tetragonal Ti2TaPb in P4/mmm, #123; PBEsol; incompressibility: 131 GPa
tetragonal Nb4Mn in I4/m, #87; HSE06; incompressibility: 192 GPa
tetragonal FeRu3Pt4 in I4/mmm, #139; HSE06 (remark: not the ground state; doubtful: a missing or small moment may come from starting with too little spin, or none); ΔE_mix vs. P4/mmm FePt and P4/mmm RuPt: -81.94 meV per atom
cubic ordered Ga0.75Al0.25Sb in P-43m, #215, pressure: 2 GPa; GLLB-SC; computed minimum direct band gap: 0.921 eV
cubic CaGaH5 in F-43m, #216; TASK (remark: doubtful); hole eff. mass (directional harmonic avg.): 0.563 m₀
InAl4As2Sb3 in Cm, -2% uniaxial strain along [010]; LMBJ; computed minimum direct band gap: 1.325 eV
tetragonal MoRh6Sn in P4/mmm, #123; PET-OMAD-S (machine-learned potential); lowest ω_opt(Γ) (< 0 if imaginary): 124.3 1/cm
orthorhombic Ti3W in Amm2, #38; PBEsol; density of electronic states g(E) within roughly 0.2 eV on either side of the Fermi level: 1.544 states/eV per atom; Fermi velocity averaged over the Fermi surface: 2.427 10⁵ m/s; polarization-averaged intraband plasma energy: 4.476 eV; ρ × λ (directional average): 7.980 10⁻¹⁶ Ω m²